DFT results

YAu4Zn3 (R-3m)
functional: r2SCAN
electronic DOS in a window of about ±0.4 eV centered on the Fermi energy: 0.350 states/eV per atom

TiWCN (P3), neutral vacancy on the W sublattice (V_{W}) (next to 3 C and 3 N), supercell of 36 atoms
functional: PBEsol
electronic DOS in a window of about ±0.4 eV centered on the Fermi energy: 0.394 states/eV per atom

Hf4FeCu3 (Pmmm), Pd substituting for Cu (Pd_{Cu}) (next to 4 Cu, 2 Fe and 8 Hf), substituted fraction x = 1/12
functional: PBEsol
electronic DOS in a window of about ±0.4 eV centered on the Fermi energy: 0.800 states/eV per atom

Hf3ZrO (P1), N substituting for O (next to 5 Hf and 1 Zr), 1 in 6
functional: PBEsol
electronic DOS in a window of about ±0.4 eV centered on the Fermi energy: 0.635 states/eV per atom

Ti2PdAl8 (P4/mmm), Mg substituting for Ti (Mg_{Ti}), substituted fraction x = 1/8
functional: optB88-vdW
electronic DOS in a window of about ±0.4 eV centered on the Fermi energy: 0.458 states/eV per atom

HfRh4Zn2Si (P4/mmm)
functional: r2SCAN+D3(BJ)
electronic DOS in a window of about ±0.4 eV centered on the Fermi energy: 0.227 states/eV per atom

FeCoNi4S8 (I-4m2)
functional: HSE06
electronic DOS in a window of about ±0.4 eV centered on the Fermi energy: 0.315 states/eV per atom

PdTe4 (Pmna), Se substituting for Te (Se_{Te}) (4-fold site), substituted fraction x = 1/32
functional: r2SCAN+SOC
electronic DOS in a window of about ±0.4 eV centered on the Fermi energy: 0.474 states/eV per atom

Ir3Fe3Ni (Cmcm)
functional: PBEsol
remark: not the ground state
electronic DOS in a window of about ±0.4 eV centered on the Fermi energy: 1.237 states/eV per atom
spin polarization P close to the Fermi level: 3.11 %
Hill shear modulus: 139.8 GPa
aggregate Young's modulus Y (VRH): 350.7 GPa
largest local spin magnetic moment μ_spin: 2.164 μB
energy relative to the composition-weighted average of Ir3Ni4 and Ir3Fe4 in their I4/mmm forms: -23.26 meV per atom

YCu3O4 (Pm-3n), F substituting for O (F_{O}), substituted fraction x = 1/16
functional: r2SCAN
electronic DOS in a window of about ±0.4 eV centered on the Fermi energy: 0.387 states/eV per atom

Mn2PtAl3 (P4/mmm)
functional: BEEF-vdW
electronic DOS in a window of about ±0.4 eV centered on the Fermi energy: 0.666 states/eV per atom
spin polarization P close to the Fermi level: -59.26 %
largest local spin magnetic moment μ_spin: 1.532 μB

MnFe6CoB4 (Cmm2)
functional: HSE12
electronic DOS in a window of about ±0.4 eV centered on the Fermi energy: 0.235 states/eV per atom
spin polarization P close to the Fermi level: -5.48 %
largest local spin magnetic moment μ_spin: 3.356 μB

IrAl3 (P6_3/mmc), Cd substituting for Ir (Cd_{Ir}), doped with 25% cadmium
functional: LDA
remark: doubtful: the cells may differ in a second way, such as a distortion that only some of them made, so their differences needn't come from the stated change
electronic DOS in a window of about ±0.4 eV centered on the Fermi energy: 0.279 states/eV per atom

IrAg2CuAl4 (P3m1), Au substituting for Ir (Au_{Ir}), substituted fraction x = 1/4
functional: rev-vdW-DF2
electronic DOS in a window of about ±0.4 eV centered on the Fermi energy: 0.218 states/eV per atom

gold (C2/m), substitutional Cu dopant (Cu_{Au}) (site 2 of 2), substituted fraction x = 1/27
functional: r2SCAN
remark: doubtful
electronic DOS in a window of about ±0.4 eV centered on the Fermi energy: 0.238 states/eV per atom

Hf2Zr2SiC2 (Cmcm)
functional: r2SCAN
electronic DOS in a window of about ±0.4 eV centered on the Fermi energy: 0.420 states/eV per atom
Hill shear modulus: 107.9 GPa
aggregate Young's modulus Y (VRH): 268.7 GPa
energy relative to the composition-weighted average of Zr4SiC2 and Hf4SiC2 in their Cmcm forms: 22.14 meV per atom
isotropic Poisson ratio (VRH): 0.245
polycrystalline longitudinal elastic wave velocity v_l: 6.000 km/s

Y2AuZn (P4/mmm), Ag substituting for Au, 1 in 8
functional: r2SCAN+SOC
electronic DOS in a window of about ±0.4 eV centered on the Fermi energy: 0.616 states/eV per atom

HfMo2CrN4 (Pm), neutral N vacancy (site 4 of 8), 32-atom cell
functional: r2SCAN
electronic DOS in a window of about ±0.4 eV centered on the Fermi energy: 0.317 states/eV per atom
spin polarization P close to the Fermi level: -1.12 %
total spin magnetic moment of the cell: 0.137 μB
largest local spin magnetic moment μ_spin: 2.367 μB

Cr5MnSi2 (P-4m2), neutral vacancy on the Si sublattice (V_{Si}), supercell of 32 atoms
functional: HISS
electronic DOS in a window of about ±0.4 eV centered on the Fermi energy: 0.483 states/eV per atom

Ta6Mo6S11NSe12, two-dimensional (2D) nanosheet
functional: LDA
electronic DOS in a window of about ±0.4 eV centered on the Fermi energy: 0.478 states/eV per atom

ZrNb5C5 (P-1), Hf substituting for Nb (site 2 of 3), 1 in 15
functional: PBEsol
electronic DOS in a window of about ±0.4 eV centered on the Fermi energy: 0.376 states/eV per atom

YRh4Ga6 (P-6m2), Co substituting for Rh (10-fold site), 1 in 12
functional: r2SCAN
electronic DOS in a window of about ±0.4 eV centered on the Fermi energy: 0.378 states/eV per atom

Ni3Cu2Al (P-3m1)
functional: BEEF-vdW
electronic DOS in a window of about ±0.4 eV centered on the Fermi energy: 0.885 states/eV per atom

La6Rh2CoAu (R3), Pt substituting for Rh (Pt_{Rh}) (next to 1 Au and 6 La), substituted fraction x = 1/8
functional: PBEsol
electronic DOS in a window of about ±0.4 eV centered on the Fermi energy: 0.860 states/eV per atom